## OH/H-terminated Si(100)-(2×1) (one of each per dimer, all OH on the same side of the dimer row), surface Si atom (bonded to O and 2 Si, and to O of the adsorbate; 1.4 Å below the adsorbate-free surface's top heavy atom) beside reacted acetic acid (inserted into a surface Si-Si bond), 0.85 nm⁻² coverage
PBEsol ΔSCF on r2SCAN+rVV10 geometries results
remark: other products may be lower
Si 2p3/2 binding energy (referenced to the vacuum level of the adsorbate-free surface, calibrated to one measured line): 105.22 eV
E<sub>B</sub>(Si 2p3/2) − E<sub>B</sub>(substrate Si 2p3/2): 1.50 eV

## dehydrated a-SiO<sub>2</sub> surface carrying free OH groups (1.4 per nm²) alongside strained, exposed Si atoms, surface Si atom (bonded to 3 O, and to Br of the adsorbate; 1.1 Å below the adsorbate-free surface's top heavy atom) beside reacted HfBr4 (split into Br3Hf (on O and Si) and Br (on Si)), 0.69 nm⁻² coverage
PBEsol ΔSCF on r2SCAN+rVV10 geometries results
remark: its lab check passed, but had no case like this; one small patch, and a learned potential made the glass; the surface is metastable, as it has a lower form; other products may be lower
Si 2p3/2 binding energy (referenced to the vacuum level of the adsorbate-free surface, calibrated to one measured line): 108.24 eV
E<sub>B</sub>(Si 2p3/2) − E<sub>B</sub>(substrate Si 2p3/2): -0.33 eV